Q: What does SCAN give for AgAlSSe [Cc] (+1.5% biaxial strain in the (010) plane)?
A: The electron effective mass m* is 0.19 mₑ.

Q: What does DFT-LDA give for Mo2SSe3 [P3m1]?
A: The hole conductivity effective mass (directional harmonic mean) is 1.084 mₑ.

Q: What does GGA-PBEsol give for In6NP2As3 [P3m1]?
A: The enthalpy of formation is -0.06 eV/atom.

Task: estimate the SevenNet-0 (machine-learned potential) result for FeZrO3 (iron zirconium oxide) [R-3] (remark: not the ground state).
Answer: average volume per atom 12.5 A^3/atom

Q: What does GGA-PBE give for V2MnNi3Ga2 intermetallic [Pn-3m]?
A: The lattice constant a is 5.787 Å.

Q: What does r²SCAN give for chalcopyrite CdGeP2 [I-42d] (-1.5% uniaxial strain along [100])?
A: The E_strained − E_unstrained is 1.195 meV/atom and the σ_uniaxial (tensile > 0) is -1.093 GPa.

Task: estimate the PBE+D3(BJ) result for P-gold(I) bromide (+1.2% biaxial strain in the (001) plane).
Answer: electron effective mass m* 0.81 mₑ

Q: What does SevenNet-l3i5 (machine-learned potential) give for NaLaHf2O6 (sodium lanthanum hafnium oxide) [P4/mmm]?
A: The enthalpy of formation is -3.26 eV/atom.

Q: What does DFT-LDA give for In2Ga2P3As [Pmm2] (+2% uniaxial strain along [100], other dimensions held)?
A: The electron effective mass m* is 0.04 mₑ.

Q: What does MACE-MPA-0 (machine-learned potential) give for ReFe3N (rhenium iron nitride) [Pm-3m] (remark: without LO-TO splitting)?
A: The highest optical phonon frequency at Γ is 443 cm⁻¹.

Task: estimate the revTPSS result for an isolated sheet of carbon (C) (-1% biaxial strain in its plane).
Answer: E_strained − E_unstrained 7.219 meV/atom and average in-plane stress (tensile positive) -4.378 N/m

Q: What does GGA-PBE give for SnSiO4 [C2221]?
A: The electron effective mass m* is 0.57 mₑ.